{"compound": "YAl₃N₄", "space_group": "#8", "system": "Zr atom occupying an Al lattice site, atomically ordered alloy, substitution at the 2a Wyckoff site, 4 neighbouring N atoms, average site–N distance 1.95 Å", "method": "HSE", "Zr–N nearest-neighbour bond length for charge +1 [Å]": 2.01, "zirconium displacement from the lattice site in the +1 charge state [Å]": 0.18, "Zr–N nearest-neighbour bond length for charge 0 [Å]": 2.08, "zirconium displacement from the lattice site in the 0 charge state [Å]": 0.21}
{"compound": "Al₇BN₈", "space_group": "#8", "system": "Zr atom occupying an Al lattice site, chemically ordered alloy, 4b site, 4 N neighbors, mean bond length 1.90 Å", "method": "DD-RSH-CAM", "Zr–N nearest-neighbour bond length for charge -3 [Å]": 2.06, "zirconium displacement from the lattice site in the -3 charge state [Å]": 0.16}
{"compound": "ordered Ga₀.₁₂₅Al₀.₈₇₅N", "space_group": "#8", "system": "Zr atom occupying a Ga lattice site, ordered alloy", "method": "DD-RSH-CAM", "Zr–N nearest-neighbour bond length for charge +1 [Å]": 2.02, "zirconium displacement from the lattice site in the +1 charge state [Å]": 0.07, "Zr–N nearest-neighbour bond length for charge 0 [Å]": 2.04, "zirconium displacement from the lattice site in the 0 charge state [Å]": 0.23, "Zr–N nearest-neighbour bond length for charge -1 [Å]": 2.13, "zirconium displacement from the lattice site in the -1 charge state [Å]": 0.36}